* the reaction cyclo[CCCH2CH2CCH(O)CH2CH2]* → cyclo[CCCH2CH2CH(O)CCHCH2]* + H* on Ir(211): rev-vdW-DF2 (remark: this method missed its lab check) activation barrier relative to the adsorbed reactant 0.48 eV
* (101) surface of α-cristobalite SiO2 with a single-silanol density of 4.9 nm⁻², C atom (in C4H13HfN2O; bonded to 3 H and N; C-N 1.45 Å) of the adsorbed product of the step O-Hf(C5H5)(NMe2)2* + H2O → O-Hf(NMe2)2(OH)* + CpH (earlier: HfCp(NMe2)3 binds at O-H and loses NMe2 as HNMe2), adsorbed at a surface density of 0.61 × 10¹⁴ per cm²: PBEsol ΔSCF on r2SCAN+rVV10 geometries (remark: its lab check passed, but had no case like this; the product may have lower forms) EB(C 1s) (adsorbate-free surface E_vac = 0, calibrated to one experimental line) 291.51 eV
* reaction RhO(MeCp)* → RhO* + (MeCp)* on Rh(211): harmonic transition-state theory on rev-vdW-DF2 (remark: this method missed its lab check on barriers) log10(kf/s⁻¹) at 200 °C 4.2, log10(kf/s⁻¹) at 300 °C 5.6, log10(kf/s⁻¹) at 400 °C 6.6, base-10 logarithm of the per-site reverse rate constant in s⁻¹ at 300 °C and unit coverages 1.4
* Hf(NEtMe)4 adsorbed on Ge(100)-(2×1), with one H on each dimer atom, coverage 0.39 per nm², intact: r2SCAN+rVV10 substrate deformation energy E_def,sub 0.01 eV, adsorbate preparation energy 0.05 eV, interaction energy between the deformed adsorbate and the deformed surface -0.82 eV, adsorption energy contribution from nonlocal vdW correlation -0.63 eV
* Al(CH3)Br2* → AlBr2* + CH3* step on the Al-terminated (110) facet of γ-TiAl: optB88-vdW//rev-vdW-DF2 (remark: the same calculation in rev-vdW-DF2 missed its lab check) activation barrier relative to the adsorbed reactant 0.34 eV, ETS − E(gas-phase reactant) -1.46 eV
* the transition state of the gas-phase silylation RhCl(PF3)2 + SiH2Cl2 → Rh(SiHCl2)(PF3)2 + HCl, singlet path, step 1 of 2: ωB97X-D3(BJ) unsigned imaginary frequency νi 16 1/cm, rhodium–hydrogen interatomic distance for the additional bond joining the reactants 1.58 Å, Rh-H MBO (additional reactant–reactant bond) 0.78, sum of Hirshfeld atomic charges Σq over the fragment from reactant 1 0.11 e
* Al + O2CH dissociation channel of the isolated Al(O2CH) molecule: ωB97M-V//ωB97X-D3(BJ) (remark: not checked against measurements) bond dissociation energy (BDE) at 0 K 5.52 eV
* isolated Pd⁰–Te⁰ atom pair, lowest-lying state found, unrestricted orbitals: scalar-relativistic r2SCAN ⟨S^2⟩ at 0.35 Å separation 2.01, ⟨S^2⟩ at 0.4 Å separation 2.01, ⟨S^2⟩ at 0.45 Å separation 2.01, ⟨S^2⟩ at 0.5 Å separation 1.00, ⟨S^2⟩ at 0.6 Å separation 0.00, ⟨S^2⟩ at 0.7 Å separation 0.00
* short-circuited Ru(0001)/Hf0.5Zr0.5O2(111)/Ru(0001) capacitor with a polar Pca2_1 film, 6 cation planes thick, ordered alloy, hcp Ru strained to fit the film, abrupt single-domain model, polarization counted from cubic fluorite, with 1/4 O added for each outermost cation at its top interface, polarized away from the top interface, at the interface that the polarization points away from: r2SCAN+rVV10 (remark: not checked against measurements) film–electrode spacing, measured from the outermost cations to the first electrode plane 3.03 Å, first-layer buckling of the electrode 0.20 Å, areal charge density σ of the nearer electrode half from Bader analysis 3.20 e/nm², avg. Bader charge, outermost film O -1.19 e, z(outermost O) − z(outermost cations) in the film (z pointing outward) 1.96 Å
* Ag [Fm-3m, #225], unsupported (110) film with a thickness of 0.44 nm, made, 3 ML, T = 300 K, I ∥ [1-10], atomic-sphere projection: DFT-r2SCAN G_layer/G_total (ballistic, layer 1 from the top) 33.8 %, G_layer/G_total (ballistic, layer 2 from the top) 32.4 %
* gaseous IrCp(C2H4)(CO), name: carbonyl(cyclopentadienyl)(ethylene)iridium: ωB97M-V//ωB97X-D3(BJ) (remark: not checked against measurements; the ion is at best metastable; a dipole-bound anion wouldn't show in this basis) EA_adiab -0.41 eV
* O vacancy defect near the interface of an amorphous Al2O3 film with a β-Ga2O3(-201) substrate, site in the amorphous Al2O3 film, 1.0 Å off interface 2, CN = 3 (Al): DFT-HSE06 (remark: one site in one model) net magnetic moment (spin only) in charge state 0 0.00 μB, d_min(Al–Al) across the vacancy, q = 0 2.65 Å
* AlNi [Pm-3m, #221], isolated [100] wire in vacuum, 1.71 nm in diameter,, 56-atom Al28Ni28 repeat unit, axial transport at 300 K: DFT-r2SCAN (remark: not checked against measurements) G_ball 24.1 G₀, specific ballistic conductance Gb/A 0.815 ×10¹⁵ S/m², area-normalized ballistic conductance relative to bulk 0.825, conductivity normalised by its bulk value at the same constant τ 0.465
* gas-phase reaction e + HfF(NH3) → Hf(NH3) + F⁺ + 2e: r2SCAN-D4//ωB97X-D3(BJ) (remark: not checked against measurements) reaction threshold energy from thermochemistry at 0 K 24.70 eV
* an O vacancy with added H near the interface of amorphous Al2O3 on amorphous InGaZnO4, 1.4 Å into the amorphous Al2O3 from interface 2: DFT-HSE06 (remark: one site in one model; a nearby site is lower; a lower state of another sort isn't counted; a lower structure may be missing; the passivant doesn't stay bonded at the defect; includes a wider rearrangement of the stack; its depth differs with its charge; not checked against measurements) detachment energy of hydrogen as a free atom when the Fermi level lies at the valence band edge of amorphous InGaZnO4 5.06 eV, H binding energy with EF at midgap of a-InGaZnO4 (free-atom reference, positive = bound) 3.74 eV, energy required to remove the H atom to a free atom, with the Fermi level at the CBM of amorphous InGaZnO4 2.43 eV
* polar orthorhombic Hf0.5Zr0.5O2 (space group 29) with cation-site Ca at 3.12% and compensating O vacancies on 1.56% of the O sublattice, (001) thin film, in-plane biaxial strain 0%, one Zr16Hf15CaO63 quasirandom supercell, homogeneous ferroelectric switching along the Pbcm path in which O²⁻ penetrates the cation planes: DFT-r2SCAN (remark: not checked against measurements) ferroelectric switching energy barrier 164.2 meV per formula unit, energy difference between the reversed and initial states at fixed dopant positions 0.8 meV per formula unit, half of the polarisation reversal 2P_s along the c-axis 67.1 μC cm⁻²
* cubic GaP, substitutional Co impurity at the Ga site, defect conc. 1E20/cm3, q = -1, 3 unpaired e⁻, excl. free-carrier scattering: HSE06 (partly with r2SCAN force constants) + T-matrix and Boltzmann transport (remark: the same calculation in r2SCAN missed its lab check on dopants that give free carriers; the defect's scattering is probably a little low; leaves out scattering by the defect's spin or reorientation; the change in the bonds probably reaches beyond the atoms calculated) ⟨τph-def⁻¹⟩ at 0.5 THz (IFC perturbation only) 0.0040 ns⁻¹, ⟨τph-def⁻¹⟩ at 1 THz (IFC perturbation only) 0.067 ns⁻¹, ⟨τph-def⁻¹⟩ at 1.5 THz (IFC perturbation only) 0.36 ns⁻¹, ⟨τph-def⁻¹⟩ at 2 THz (IFC perturbation only) 1.3 ns⁻¹, ⟨τph-def⁻¹⟩ at 3 THz (IFC perturbation only) 6.0 ns⁻¹
* β-Si3N4 [P63/m], interstitial Si, charge +2, atom: N with 4 Si at 1.79 to 2.06 Å, 2.1 Å from the defect: DFT-r2SCAN ground-state q_Bader(N) -2.33 e, change in N Bader charge relative to the perfect crystal -0.02 e
* hydroxylated (-111) surface of monoclinic HfO2, bearing 2.3 terminal and 2.3 bridging OH groups per square nanometre, reaction O-H* + RuCp2 → O-Ru(C5H5)* + CpH (first ligand exchange), periodic surface cell, 1.31 nm²: RPBE//r2SCAN+rVV10 (remark: r2SCAN+rVV10 missed its lab check on barriers; the reference surface relaxed to a lower form) ΔE‡ (from the adsorbed state) 2.06 eV, TS energy vs. separated reactants 2.34 eV, reverse barrier from the adsorbed products -0.02 eV, maximum uphill energy along the full pathway through desorption, from any state to any later one 2.36 eV
* cubic diamond (C), Be on a lattice site, most stable geometry for each charge state: DD-r2SCAN (remark: the spin is unsure) acceptor level (0/-) above Ev 1.17 eV, pressure dependence of the (0/-1) level above EV, d(ET − EV)/dP -1 meV/GPa, pressure coefficient of EC − ε(0/-1) 6 meV/GPa
* InGaZnO4 (amorphous), Zn atom (with a share of the trapped electrons; neighbours O at 1.98, 1.99 and 2.17 Å; nearest metal In at 2.57 Å; 1.68 Å from the defect) at an O vacancy (charge 0; the missing O was bonded to 3 In and 1 Zn; nearest metals In at 1.7 Å, Zn at 1.7 Å, In at 2.3 Å, In at 2.6 Å and Ga at 3.6 Å): HSE06 ΔSCF on r2SCAN geometries (remark: not checked against measurements; a learned potential made the glass) ΔEB(Zn 2p) with respect to the pristine-film Zn average 0.49 eV
* 4H-SiC, interstitial Rh atom, net magnetization 1 μB (q = +2), 2 μB (q = +1): DD-r2SCAN (remark: the spin is unsure; such values missed their lab check) PL band width W(0 K) for electron capture by the +2 state 0.37 eV
* rutile TiO2 supercell (8 formula units) with 1 Zr substituting for Ti, (110) epi layer, fully strained to IrO2, sp. gr. P1: DD-PBE0 on r2SCAN+rVV10 geometries (remark: not checked against measurements; for one orientation of the dopants) calculated Eg 3.30 eV
* gas-phase ion-pair formation e⁻ + Se(NMe2)(OH) → Se(OH)⁻ + NMe2⁺ + e⁻: r2SCAN-D4//ωB97X-D3(BJ) (remark: not checked against measurements; a ground state's spin is unsure; the ion is taken intact, though it has a lower isomer) reaction threshold energy from thermochemistry at 0 K 9.00 eV
* rock-salt Al0.75Sc0.25N doped with 2.08 at.% B (cation basis), zero external stress, random alloy modelled by one Al35Sc12BN48 SQS: DFT-r2SCAN (remark: the same calculation in r2SCAN+rVV10 missed its lab check) E − Ewz 207.9 meV per formula unit
* gaseous TiH2F2, name: difluorodihydridotitanium: binary-encounter-Bethe (BEB) theory on Hartree-Fock orbitals with an ωB97M-V threshold (remark: not checked against measurements; Hartree-Fock's electronic state may differ from DFT's) electron-impact ionization rate constant (Maxwellian EEDF, Te = 2 eV) 4.6e-17 m³/s, electron-impact ionization rate constant (Maxwellian EEDF, Te = 3 eV) 5.4e-16 m³/s, electron-impact ionization rate constant (Maxwellian EEDF, Te = 5 eV) 4.6e-15 m³/s, electron-impact ionization rate constant (Maxwellian EEDF, Te = 10 eV) 3e-14 m³/s
* Ru(CH3C(CH2)C(CH2)CH2)(CO)3 adsorbed on Al-terminated RuAl(100): rev-vdW-DF2 (remark: some starts fell apart, so it may be short-lived) sum of net atomic Bader charges over the adsorbate -2.80 e, Δφ on adsorption at 1.61 nm² per adsorbate 0.70 eV, largest harmonic frequency of the adsorbed species 3083 1/cm
* zinc blende GaN with Zr on 18.8% of the cation sites and compensating vacancies on 6.25% of the cation sites, stress-free, one quasi-random Ga36Zr9N48 cell: DFT-PBEsol (remark: not checked against measurements) E − Ewz 44.5 meV per formula unit
* lone bismuth atom on a free-standing one-layer h-BN membrane with a 21.8° pentagon/heptagon tilt grain boundary of the B-B bonded type, as-landed position, atom supplied from below: r2SCAN+rVV10 (remark: this method missed its lab check) height relative to the layer mid-plane (negative below) -3.09 Å
* an O vacancy near the interface of orthorhombic HfO2(100) on amorphous SiO2, 0.7 Å into the orthorhombic HfO2 from interface 1, total charge 0, reaction: among the atoms of the O vacancy + H2, a step that breaks O-Si and forms Hf-O and Hf-H: r2SCAN+rVV10 (remark: one path at one site in one model; the start was held apart, and is no minimum; not checked against measurements) EIS relative to neutral site + H2(g) -0.34 eV
* GaN [P6_3mc, #186], Mn_Ga at the (10-10) IDB* inversion domain boundary, net charge -1 e: DFT-r2SCAN local magnetic moment on Mn in the site adjacent to the fault plane 4.32 μB, magnetic moment of Mn far from the fault 4.31 μB
* a free-standing (001) film of 6 cation layers cut from monoclinic (P21/c) ZrO2, bare: r2SCAN+rVV10 (remark: not checked against measurements) average cation Bader charge in cation layer 1 from the surface (averaged over both surfaces) 2.60 e, average cation Bader charge in cation layer 2 from the surface (averaged over both surfaces) 2.67 e, average cation Bader charge in cation layer 3 from the surface (averaged over both surfaces) 2.67 e